Calculated properties

reaction Ru(CH3C(O)CHC(CH2)O)(acac)(CO)2* → Ru(acac)(CO)2* + CH3C(O)CHC(CH2)O* on Ru(0001), acac: acetylacetonate / optB88-vdW//rev-vdW-DF2 (remark: this method puts whole depositions too far uphill) / reaction energy (each species adsorbed separately) -0.45 eV
the reaction MoH2Cp2* + O* → MoH2(cyclo[CCHCHCHCH])(Cp)* + OH* on Mo(321) / optB88-vdW//rev-vdW-DF2 (remark: this method puts whole depositions too far uphill) / reaction energy (each species adsorbed separately) -0.50 eV
reaction Al(dmap)I* → AlI* + dmap* on Al-terminated θ-CuAl2(001), dmap: 1-dimethylamino-2-propoxide / RPBE//rev-vdW-DF2 (remark: this method puts whole depositions too far uphill) / reaction energy (each species adsorbed separately) 0.47 eV
a-Al₂O₃ with a surface OH coverage of 7.2 per nm², reaction [C5H7O2]* + MoCl5 → Cl* + [C5H7O2]MoCl4* at a full inhibitor layer of acetylacetone (enol) (bound by Hacac + OH* → C5H7O2* + H2O; 3.6 per nm²), less one molecule per cell,, cell footprint 1.11 nm² / HSE06-D3(BJ)//r2SCAN+rVV10 (remark: not checked against measurements; one patch of a glass that a learned potential made; the slab has a lower form) / reaction energy (from the separated reactants to the adsorbed products) -0.04 eV